Relaxed structures from a DFT study of interstitial Ti at the perfect screw dislocation in Ge (Fd-3m)

They can include metastable forms and reference structures, such as a clean host or a free molecule. Learned potentials proposed many of the starting structures, and made any amorphous part.

The defect in the dipole's cell (Ge576Ti, net moment 2 μB), relaxed in r2SCAN:
577
Lattice="21.2816 -19.7002 2.0054 20.7081 19.7002 -2.014 0 0 16.0607" pbc="T T T"
Ge 30.169 10.26 -0.99
Ge 13.867 9.371 -0.763
Ge 27.832 9.495 -0.76
Ge 13.864 6.909 -0.682
Ge 16.187 10.204 -0.605
Ge 23.175 10.286 -0.566
Ge 16.186 12.666 -0.581
Ge 25.487 13.593 -0.607
Ge 18.556 6.131 -0.496
Ge 25.515 6.202 -0.547
Ge 20.869 6.98 -0.479
Ge 20.858 9.44 -0.528
Ge 23.167 12.748 -0.517
Ge 18.501 13.506 -0.486
Ge 18.589 3.675 -0.344
Ge 18.479 15.965 -0.35
Ge 20.783 16.822 -0.317
Ge 14.193 -0.474 0.05
Ge 27.839 -0.396 0.036
Ge 16.453 0.376 -0.032
Ge 23.251 0.436 -0.041
Ge 40.824 0.409 0.002
Ge 20.713 19.276 -0.048
Ge 5.83 0.471 0.086
Ge 25.746 -3.667 0.406
Ge 14.118 -2.938 0.375
Ge 30.033 0.586 0.352
Ge 5.709 2.919 0.374
Ge 36.082 3.641 0.423
Ge 28.064 -2.827 0.55
Ge 33.766 2.79 0.57
Ge 8.043 3.667 0.627
Ge 11.838 -3.873 0.671
Ge 8.043 6.145 0.727
Ge 11.827 -6.292 0.753
Ge 30.466 -6.981 0.853
Ge 31.343 6.994 0.909
Ge 10.359 9.411 0.995
Ge 31.355 9.451 0.97
Ge 9.472 -6.98 1.091
Ge 10.358 6.946 1.081
Ge 32.799 -6.219 1.18
Ge 28.992 6.289 1.229
Ge 12.701 10.17 1.212
Ge 32.813 -3.762 1.251
Ge 28.985 3.867 1.31
Ge 26.671 10.304 1.295
Ge 7.063 -2.775 1.441
Ge 12.751 2.798 1.4
Ge 15.05 6.103 1.378
Ge 17.364 9.392 1.42
Ge 24.347 9.476 1.428
Ge 26.671 12.768 1.352
Ge 15.019 13.464 1.422
Ge 15.07 3.642 1.54
Ge 22.039 6.168 1.541
Ge 17.371 6.935 1.48
Ge 24.353 7.016 1.469
Ge 19.679 10.24 1.476
Ge 19.67 12.698 1.517
Ge 21.982 13.545 1.515
Ge 4.748 -3.64 1.562
Ge 35.123 -2.945 1.559
Ge 26.707 2.922 1.605
Ge 10.752 -0.566 1.675
Ge 19.761 2.855 1.705
Ge 22.065 3.709 1.687
Ge 21.949 16.002 1.66
Ge 35.08 -0.495 1.925
Ge 17.539 -0.454 2.045
Ge 24.378 -0.397 2.012
Ge 2.286 0.438 1.994
Ge 12.971 0.37 1.964
Ge 19.838 0.403 1.999
Ge 37.367 0.377 2.005
Ge 26.637 0.458 1.954
Ge 6.965 -0.341 2.118
Ge 20.043 -16.837 2.282
Ge 22.347 -15.983 2.301
Ge 22.24 -3.699 2.303
Ge 17.6 -2.91 2.28
Ge 24.545 -2.845 2.348
Ge 22.321 -13.524 2.436
Ge 19.958 -6.999 2.439
Ge 22.273 -6.156 2.447
Ge 15.291 -3.752 2.386
Ge 37.267 2.826 2.372
Ge 4.539 3.738 2.39
Ge 17.661 -12.757 2.486
Ge 24.635 -12.686 2.51
Ge 17.651 -10.297 2.534
Ge 24.634 -10.226 2.541
Ge 19.969 -9.458 2.486
Ge 15.304 -6.208 2.527
Ge 15.34 -13.593 2.586
Ge 26.955 -6.927 2.61
Ge 10.626 -2.89 2.617
Ge 12.985 -9.487 2.748
Ge 26.95 -9.384 2.677
Ge 12.99 -7.038 2.749
Ge 29.307 -3.661 2.668
Ge 32.548 3.657 2.699
Ge 29.292 -6.133 2.793
Ge 9.195 3.003 2.762
Ge 32.545 6.125 2.827
Ge 30.085 0.616 2.929
Ge 9.097 0.595 3.049
Ge 30.173 10.277 3.033
Ge 33.993 -7.083 3.197
Ge 8.298 -6.125 3.17
Ge 31.646 -2.946 3.231
Ge 30.199 3.021 3.231
Ge 11.546 6.108 3.162
Ge 8.315 -3.651 3.287
Ge 11.548 3.638 3.311
Ge 13.875 6.913 3.348
Ge 27.839 7.035 3.296
Ge 13.871 9.372 3.271
Ge 27.84 9.492 3.278
Ge 16.195 10.191 3.413
Ge 23.169 10.279 3.449
Ge 16.194 12.644 3.435
Ge 25.481 13.581 3.4
Ge 18.544 6.128 3.519
Ge 25.523 6.202 3.472
Ge 20.86 6.975 3.535
Ge 20.852 9.434 3.485
Ge 23.163 12.738 3.496
Ge 18.5 13.505 3.534
Ge 36.295 -3.778 3.557
Ge 3.543 -2.838 3.633
Ge 16.261 2.818 3.614
Ge 25.544 3.743 3.608
Ge 38.596 -2.92 3.685
Ge 23.24 2.892 3.715
Ge 18.575 3.669 3.669
Ge 18.476 15.966 3.674
Ge 20.777 16.822 3.706
Ge 27.979 -0.33 3.907
Ge 38.55 -0.465 3.965
Ge 3.369 -0.395 3.994
Ge 21.02 -0.42 4.034
Ge 16.307 0.372 3.993
Ge 23.308 0.439 4.016
Ge 33.995 0.375 4.004
Ge 40.842 0.4 4.009
Ge 20.682 19.274 4.01
Ge 31.8 -0.632 4.096
Ge 13.988 -0.488 4.102
Ge 5.629 0.457 4.072
Ge 23.516 -16.809 4.283
Ge 18.868 -16.023 4.328
Ge 18.771 -3.73 4.304
Ge 21.078 -2.876 4.281
Ge 18.795 -6.187 4.442
Ge 25.756 -3.639 4.415
Ge 14.115 -2.936 4.39
Ge 5.706 2.92 4.394
Ge 36.072 3.646 4.444
Ge 18.837 -13.563 4.47
Ge 25.804 -13.505 4.52
Ge 21.152 -12.718 4.456
Ge 21.144 -10.257 4.495
Ge 23.463 -9.416 4.534
Ge 16.48 -7.025 4.522
Ge 23.458 -6.953 4.479
Ge 28.075 -2.777 4.528
Ge 14.167 -12.779 4.642
Ge 16.483 -9.484 4.559
Ge 25.778 -6.108 4.571
Ge 11.781 -3.683 4.648
Ge 33.757 2.8 4.599
Ge 28.125 -12.692 4.69
Ge 14.167 -10.324 4.703
Ge 28.126 -10.235 4.701
Ge 7.986 3.856 4.684
Ge 11.781 -6.161 4.755
Ge 7.996 6.275 4.759
Ge 30.455 -9.454 4.949
Ge 30.461 -6.994 4.869
Ge 31.358 6.958 4.905
Ge 10.359 9.422 5.011
Ge 31.358 9.424 4.974
Ge 9.466 -6.959 5.12
Ge 10.351 6.962 5.09
Ge 32.822 -6.32 5.175
Ge 32.826 -3.903 5.216
Ge 29.038 6.171 5.249
Ge 12.696 10.182 5.247
Ge 29.047 3.702 5.346
Ge 26.657 10.316 5.308
Ge 7.072 -2.815 5.423
Ge 12.761 2.758 5.449
Ge 15.049 6.086 5.404
Ge 17.364 9.391 5.444
Ge 24.343 9.471 5.443
Ge 26.657 12.772 5.371
Ge 15.024 13.438 5.432
Ge 17.369 6.93 5.503
Ge 24.347 7.012 5.481
Ge 19.682 10.236 5.493
Ge 19.675 12.697 5.532
Ge 21.99 13.547 5.529
Ge 4.753 -3.66 5.567
Ge 35.106 -2.982 5.56
Ge 26.724 2.921 5.617
Ge 15.079 3.62 5.567
Ge 22.034 6.169 5.553
Ge 9.068 0.549 5.691
Ge 19.755 2.856 5.713
Ge 22.061 3.711 5.694
Ge 21.961 16.007 5.673
Ge 35.171 -0.526 5.927
Ge 17.542 -0.457 6.004
Ge 6.852 -0.388 5.984
Ge 24.556 -0.379 6.029
Ge 19.828 0.401 5.978
Ge 37.42 0.365 6.028
Ge 26.889 0.48 5.966
Ge 12.851 0.325 6.13
Ge 2.276 0.433 6.07
Ge 20.041 -16.846 6.298
Ge 22.347 -15.995 6.315
Ge 22.263 -3.684 6.321
Ge 17.592 -2.911 6.285
Ge 15.286 -3.758 6.404
Ge 24.578 -2.829 6.372
Ge 37.26 2.811 6.384
Ge 4.533 3.737 6.404
Ge 22.324 -13.535 6.451
Ge 17.66 -12.753 6.503
Ge 24.639 -12.693 6.526
Ge 19.973 -9.451 6.504
Ge 19.968 -6.991 6.459
Ge 15.303 -6.215 6.533
Ge 22.285 -6.144 6.465
Ge 15.341 -13.591 6.61
Ge 17.654 -10.292 6.551
Ge 24.632 -10.234 6.556
Ge 26.951 -6.954 6.617
Ge 31.636 -0.627 6.644
Ge 9.198 2.873 6.63
Ge 12.98 -9.49 6.729
Ge 26.957 -9.42 6.685
Ge 12.98 -7.031 6.711
Ge 29.271 -3.664 6.654
Ge 32.515 3.646 6.732
Ge 29.272 -6.136 6.8
Ge 10.627 -3.019 6.782
Ge 32.535 6.119 6.849
Ge 30.17 10.256 7.037
Ge 31.63 -3.021 7.12
Ge 10.723 -0.61 7.066
Ge 33.985 -7.071 7.238
Ge 8.276 -6.122 7.196
Ge 11.526 6.108 7.169
Ge 8.275 -3.654 7.336
Ge 30.217 2.859 7.331
Ge 11.51 3.634 7.295
Ge 27.835 7.028 7.265
Ge 13.868 9.362 7.288
Ge 27.837 9.48 7.266
Ge 13.864 6.903 7.361
Ge 16.189 10.197 7.435
Ge 25.487 13.591 7.426
Ge 36.297 -3.816 7.544
Ge 18.555 6.133 7.538
Ge 25.522 6.193 7.477
Ge 20.858 9.439 7.504
Ge 23.176 10.284 7.466
Ge 16.189 12.656 7.461
Ge 23.168 12.745 7.515
Ge 18.502 13.5 7.548
Ge 3.565 -2.84 7.639
Ge 16.283 2.821 7.641
Ge 25.54 3.735 7.619
Ge 20.869 6.979 7.553
Ge 38.58 -2.926 7.706
Ge 23.233 2.89 7.719
Ge 18.588 3.677 7.688
Ge 18.477 15.959 7.683
Ge 20.781 16.82 7.714
Ge 33.721 0.27 7.825
Ge 38.48 -0.475 8.034
Ge 3.515 -0.393 8.015
Ge 20.996 -0.422 8.017
Ge 16.45 0.377 7.998
Ge 23.302 0.434 7.971
Ge 20.705 19.275 7.981
Ge 14.191 -0.475 8.08
Ge 28.012 -0.328 8.093
Ge 40.774 0.396 8.054
Ge 5.834 0.472 8.12
Ge 23.506 -16.809 8.311
Ge 18.859 -16.027 8.343
Ge 18.765 -3.725 8.314
Ge 21.074 -2.876 8.289
Ge 30.3 0.559 8.27
Ge 25.782 -3.644 8.431
Ge 14.117 -2.938 8.406
Ge 5.711 2.92 8.406
Ge 18.834 -13.567 8.483
Ge 25.804 -13.506 8.545
Ge 21.15 -12.721 8.467
Ge 21.146 -10.261 8.509
Ge 23.464 -9.415 8.548
Ge 16.471 -7.026 8.538
Ge 23.464 -6.953 8.495
Ge 18.787 -6.184 8.454
Ge 36.037 3.605 8.453
Ge 16.476 -9.485 8.574
Ge 25.786 -6.11 8.583
Ge 28.102 -2.78 8.573
Ge 33.715 2.718 8.599
Ge 14.151 -12.766 8.657
Ge 14.15 -10.299 8.715
Ge 28.12 -10.219 8.747
Ge 11.837 -3.874 8.702
Ge 8.044 3.67 8.659
Ge 28.117 -12.671 8.758
Ge 11.826 -6.293 8.783
Ge 8.043 6.149 8.758
Ge 30.451 -6.981 8.879
Ge 31.345 6.972 8.921
Ge 30.454 -9.446 8.966
Ge 10.356 9.42 9.025
Ge 31.355 9.434 8.991
Ge 9.472 -6.984 9.12
Ge 10.358 6.953 9.113
Ge 32.78 -6.228 9.184
Ge 32.767 -3.768 9.243
Ge 12.691 10.198 9.247
Ge 28.996 3.82 9.302
Ge 29 6.251 9.252
Ge 26.675 10.293 9.321
Ge 12.752 2.797 9.431
Ge 15.052 6.102 9.416
Ge 26.674 12.76 9.381
Ge 35.107 -3.041 9.537
Ge 7.064 -2.774 9.472
Ge 17.372 6.937 9.516
Ge 24.358 7.01 9.495
Ge 17.364 9.396 9.46
Ge 24.35 9.47 9.456
Ge 19.681 10.239 9.509
Ge 15.01 13.473 9.454
Ge 21.983 13.544 9.546
Ge 4.75 -3.641 9.594
Ge 26.711 2.918 9.633
Ge 15.072 3.641 9.575
Ge 22.043 6.165 9.569
Ge 19.671 12.697 9.55
Ge 10.754 -0.566 9.707
Ge 19.764 2.854 9.732
Ge 22.07 3.705 9.711
Ge 21.951 16.001 9.689
Ge 34.883 -0.621 9.903
Ge 24.417 -0.396 10.034
Ge 2.281 0.439 10.023
Ge 12.972 0.37 9.995
Ge 19.846 0.4 10.014
Ge 37.202 0.355 10.047
Ge 26.69 0.455 9.977
Ge 17.545 -0.456 10.066
Ge 6.973 -0.34 10.148
Ti 32.139 -0.138 10.224
Ge 20.023 -16.846 10.32
Ge 22.333 -15.988 10.335
Ge 22.25 -3.699 10.332
Ge 17.6 -2.912 10.307
Ge 15.291 -3.755 10.414
Ge 24.561 -2.846 10.373
Ge 37.213 2.816 10.416
Ge 4.54 3.742 10.419
Ge 22.316 -13.527 10.468
Ge 17.643 -12.775 10.516
Ge 24.633 -12.683 10.54
Ge 19.963 -9.464 10.516
Ge 19.958 -7.003 10.469
Ge 22.275 -6.157 10.476
Ge 15.318 -13.618 10.614
Ge 17.644 -10.309 10.564
Ge 24.638 -10.219 10.572
Ge 26.973 -6.903 10.638
Ge 15.302 -6.212 10.556
Ge 10.626 -2.891 10.648
Ge 26.957 -9.367 10.706
Ge 29.366 -3.591 10.671
Ge 32.495 3.633 10.743
Ge 12.982 -9.495 10.773
Ge 12.988 -7.044 10.777
Ge 29.31 -6.08 10.82
Ge 9.199 3.006 10.792
Ge 32.524 6.111 10.855
Ge 9.102 0.597 11.079
Ge 30.174 10.268 11.057
Ge 33.972 -7.045 11.225
Ge 8.299 -6.128 11.199
Ge 31.667 -2.656 11.168
Ge 11.548 6.113 11.191
Ge 8.315 -3.653 11.317
Ge 29.946 0.564 11.324
Ge 30.133 2.994 11.286
Ge 11.551 3.642 11.341
Ge 27.845 7.017 11.319
Ge 13.866 9.392 11.3
Ge 27.844 9.478 11.304
Ge 13.873 6.927 11.379
Ge 16.19 10.209 11.448
Ge 25.483 13.579 11.428
Ge 18.548 6.126 11.549
Ge 25.523 6.2 11.502
Ge 20.855 9.432 11.516
Ge 23.172 10.277 11.478
Ge 16.183 12.669 11.474
Ge 23.165 12.737 11.525
Ge 36.282 -3.768 11.583
Ge 16.265 2.815 11.643
Ge 25.542 3.742 11.634
Ge 20.864 6.973 11.563
Ge 18.498 13.511 11.563
Ge 38.586 -2.92 11.711
Ge 3.545 -2.837 11.661
Ge 23.238 2.89 11.743
Ge 18.578 3.666 11.698
Ge 18.474 15.972 11.7
Ge 20.778 16.825 11.731
Ge 38.503 -0.462 11.971
Ge 3.377 -0.393 12.015
Ge 27.847 -0.39 12.045
Ge 16.312 0.369 12.018
Ge 23.298 0.436 12.022
Ge 40.812 0.401 12.02
Ge 20.688 19.278 12.013
Ge 13.992 -0.49 12.13
Ge 21.013 -0.424 12.05
Ge 5.635 0.46 12.097
Ge 33.917 0.516 12.168
Ge 23.516 -16.808 12.311
Ge 18.77 -3.733 12.331
Ge 21.077 -2.879 12.306
Ge 18.833 -16.043 12.362
Ge 25.752 -3.658 12.448
Ge 14.115 -2.938 12.419
Ge 5.71 2.923 12.421
Ge 18.819 -13.577 12.501
Ge 25.807 -13.5 12.549
Ge 21.14 -12.729 12.485
Ge 21.137 -10.266 12.525
Ge 16.476 -7.03 12.55
Ge 23.452 -6.962 12.51
Ge 18.792 -6.191 12.469
Ge 36.066 3.691 12.493
Ge 16.476 -9.491 12.587
Ge 23.457 -9.424 12.563
Ge 25.773 -6.121 12.602
Ge 28.081 -2.826 12.561
Ge 14.151 -12.79 12.67
Ge 28.129 -12.68 12.72
Ge 14.158 -10.332 12.73
Ge 28.133 -10.22 12.729
Ge 11.781 -3.686 12.677
Ge 33.733 2.92 12.689
Ge 7.99 3.862 12.712
Ge 11.781 -6.165 12.784
Ge 31.666 -0.28 12.847
Ge 8 6.282 12.786
Ge 30.469 -6.961 12.889
Ge 31.345 6.958 12.938
Ge 30.461 -9.428 12.976
Ge 10.363 9.437 13.035
Ge 31.353 9.424 13.005
Ge 9.466 -6.966 13.146
Ge 10.355 6.974 13.117
Ge 32.805 -6.198 13.182
Ge 32.801 -3.739 13.179
Ge 29.022 6.178 13.299
Ge 12.69 10.231 13.263
Ge 26.659 10.315 13.333
Ge 29.018 3.709 13.407
Ge 15.05 6.086 13.428
Ge 26.658 12.771 13.398
Ge 7.073 -2.815 13.452
Ge 12.763 2.758 13.478
Ge 17.371 6.931 13.531
Ge 24.348 7.013 13.511
Ge 17.364 9.393 13.471
Ge 24.344 9.472 13.472
Ge 19.682 10.239 13.521
Ge 15.012 13.494 13.468
Ge 4.755 -3.661 13.595
Ge 35.103 -2.92 13.585
Ge 15.081 3.619 13.594
Ge 22.035 6.169 13.583
Ge 19.675 12.7 13.56
Ge 21.99 13.548 13.557
Ge 9.07 0.551 13.72
Ge 19.755 2.854 13.742
Ge 26.698 2.924 13.661
Ge 22.061 3.71 13.724
Ge 21.961 16.009 13.7
Ge 17.541 -0.459 14.03
Ge 35.183 -0.466 13.98
Ge 6.853 -0.387 14.012
Ge 19.825 0.399 14.001
Ge 26.748 0.477 14.021
Ge 24.458 -0.391 14.073
Ge 2.282 0.436 14.083
Ge 37.441 0.392 14.051
Ge 12.855 0.325 14.159
Ge 20.036 -16.846 14.323
Ge 22.344 -15.996 14.341
Ge 22.252 -3.692 14.35
Ge 17.592 -2.913 14.313
Ge 15.286 -3.76 14.433
Ge 24.564 -2.84 14.398
Ge 37.277 2.837 14.41
Ge 4.537 3.739 14.43
Ge 22.323 -13.536 14.479
Ge 17.663 -12.74 14.534
Ge 19.972 -9.449 14.534
Ge 19.963 -6.992 14.488
Ge 22.279 -6.15 14.494
Ge 15.343 -13.558 14.646
Ge 24.639 -12.693 14.554
Ge 17.655 -10.284 14.581
Ge 24.633 -10.234 14.586
Ge 15.302 -6.217 14.562
Ge 26.959 -9.419 14.716
Ge 12.979 -7.033 14.74
Ge 26.952 -6.954 14.651
Ge 29.266 -3.67 14.702
Ge 9.199 2.875 14.658
Ge 12.976 -9.493 14.759
Ge 29.28 -6.14 14.837
Ge 10.627 -3.019 14.811
Ge 32.493 3.685 14.807
Ge 32.517 6.151 14.899
Ge 10.725 -0.61 15.094
Ge 33.97 -7.005 15.249
Ge 8.278 -6.124 15.223
Ge 31.635 -3.065 15.208
Ge 11.526 6.111 15.195
Ge 31.805 -0.642 15.308
Ge 11.51 3.636 15.322
Ge 27.823 7.049 15.303
Ge 8.276 -3.655 15.364
Ge 30.185 2.892 15.417
Ge 36.282 -3.745 15.593
Ge 38.589 -2.907 15.732
Ge 3.565 -2.84 15.667
Ge 16.283 2.82 15.669
Ge 25.528 3.745 15.661
Ge 23.223 2.892 15.756
Ge 38.549 -0.455 16.033
Ge 3.511 -0.392 16.038
Ge 33.949 0.356 16.006
Ge 20.962 -0.424 16.057
Ge 23.51 -16.807 16.335
Ge 18.76 -3.726 16.345
Ge 21.067 -2.878 16.32
Ge 18.874 -16.014 16.37
Ge 18.841 -13.557 16.511
Ge 21.155 -12.718 16.496
Ge 21.145 -10.26 16.538
Ge 23.453 -6.962 16.525
Ge 18.784 -6.185 16.485
Ge 25.807 -13.504 16.574
Ge 16.475 -9.483 16.606
Ge 23.462 -9.421 16.578
Ge 16.468 -7.025 16.569
Ge 25.773 -6.129 16.616
Ge 14.148 -12.757 16.697
Ge 14.146 -10.292 16.749
Ge 28.121 -12.669 16.787
Ge 28.125 -10.216 16.777
Ge 30.463 -9.446 16.997
